Calculated properties

## tetragonal CuHfP2 [P4/nmm]
GGA-PBEsol results
electronic density of states near the Fermi level (within about 0.2 eV): 0.305 states/eV per atom
G_VRH: 73.87 GPa
Hill Young's modulus E_H: 191.1 GPa
second-order elastic constant C11: 249.8 GPa
second-order elastic constant C12: 111.8 GPa
second-order elastic constant C13: 108.4 GPa

## trigonal PtB(10-10) surface [P-3m1], 15.9 Å film
HSE06 results
work function Φ: 5.57 eV

## cubic Ru4Cu3O12 [Im-3]
SevenNet-0 (machine-learned potential) results
G_VRH: 53.15 GPa
Hill Young's modulus E_H: 147.2 GPa
second-order elastic constant C11: 313.5 GPa
second-order elastic constant C12: 162.8 GPa
second-order elastic constant C44: 41.93 GPa
Voigt-Reuss-Hill Poisson ratio ν_VRH: 0.385

## orthorhombic Zn3TaNb2F18 [Immm]
PET-MAD-S 1.6 (machine-learned potential) results
average volume per atom: 16.0 Å3/atom

## ZrTa2NbN4 [P4mm], (110) surface, 11.0 Å film
GGA-PBEsol results
remark: doubtful
electronic density of states near the Fermi level (within about 0.2 eV): 0.379 states/eV per atom

## VAgAl2 [P4/mmm], (110) surface, 9.7 Å film
HSE06 results
calculated band-gap energy: 0.00 eV

## HMgOF [Pmn21]
r²SCAN results
bulk modulus B_0: 102 GPa

## cubic Ti3Sn [Pm-3m], Ga_Ti center, 1 in 24
PET-OMAD-S (machine-learned potential) results
ΔE_sub: -0.51 eV